Computed values

## orthorhombic Rb$_{2}$PbO$_{3}$ (space group Pnma), (110) face, 7.9 Å slab
HSE03 results
theoretical smallest direct gap: 2.962 eV

## famatinite Cu$_{3}$SbS$_{4}$ (space group I$\bar{4}$2m), $\mathrm{Zr_{Sb}}$, site fraction 1/4
SCAN+rVV10 results
remark: doubtful: it includes the strain energy of another functional's geometry
substitution energy: -4.05 eV

## triclinic Pb$_{6}$SSe$_{4}$Te (space group P1), $\mathrm{S_{Pb}}^{0}$ (next to 6 Se), relative to the pure elements, supercell of 36 atoms
r2SCAN meta-GGA results
formation energy: 3.04 eV

## tetragonal TaMo (space group I4/mmm), $\mathrm{Nb_{Ta}}$ (8-fold site), site fraction 1/16
OFR2 results
density of states within about 0.4 eV of the Fermi level: 0.675 states/eV per atom

## Ni3In7 (space group Im-3m)
vdW-DF2 results
density of states within about 0.4 eV of the Fermi level: 0.299 states/eV per atom

## alpha-tellurium dioxide (space group P4$_{1}$2$_{1}$2), $\mathrm{H_{O}}$, site fraction 1/16
DD-r²SCANH results
theoretical gap between filled and empty levels: 1.933 eV
net spin moment of the cell: 1 μB
largest spin moment on one atom: 0.471 μB

## rhombohedral BaPdGe$_{2}$ (space group R$\bar{3}$m), (11$\bar{2}$0) face, 12.8 Å slab
DFT-LDA results
work function: 3.53 eV

## triclinic Pb$_{2}$Sn$_{3}$HgTe$_{6}$ (space group P$\bar{1}$), $\mathrm{Ga_{Pb}}$, site fraction 1/6
GGA-PBEsol results
density of states within about 0.4 eV of the Fermi level: 0.350 states/eV per atom